When the (001) facet of RuRh2Pt6 [C2/m, No. 12] (7.8 Å thick layer) is calculated with r²SCAN, the work function is 4.68 eV. We ran GGA-PBEsol on the (110) surface of Ni3Fe [P4/mmm] (7.0 Å film) and found that its work function is 4.84 eV. We ran vdW-DF2 on a (110) film of MnFe3PtPd (about 8 Å thick (on the ordered crystal's own axes), with Ni for the outermost Mn) (remark: doubtful) and found that its work function is 5.28 eV. When the (100) facet of Rh3BSn [I4/mcm, No. 140] (5.7 Å thick layer) is calculated with GGA-PBEsol, the work function is 4.39 eV. When the (11-20) facet of InSn2Te3 [P-3m1, No. 164] (4.4 Å thick layer) is calculated with DFT-LDA, the work function is 4.41 eV. When the (001) facet of CeRuSn [C2/m, No. 12] (14.4 Å thick layer) is calculated with r²SCAN, the work function is 4.13 eV. When a (10-10) film of La2Ir (about 11 Å thick) is calculated with GGA-PBEsol, the work function is 2.58 eV. When the (10-10) surface of ReO3 [P6/mmm] (15.4 Å film) is calculated with vdW-DF-cx, the work function is 6.52 eV. Measurements on ReO3 (Pm-3m) find a work function of 6.75 eV (film, polycrystalline). We ran TASK on a two-dimensional crystal of cobalt(II) telluride [P4/nmm, No. 129] (2-layer slab) and found that its work function is 3.91 eV. We ran r2SCAN+rVV10 on the (110) facet of Sc2FePt [P4/mmm, No. 123] (4.5 Å thick layer) and found that its work function is 3.24 eV. We ran TM on a (110) film of TiIrO4 (about 9 Å thick ({100} on the underlying tetragonal axes), with Se for the outermost O) and found that its work function is 5.37 eV. We ran WC on a (110) film of Mg4ZnGa (about 12 Å thick, with Si for the outermost Ga) (remark: doubtful) and found that its work function is 3.41 eV.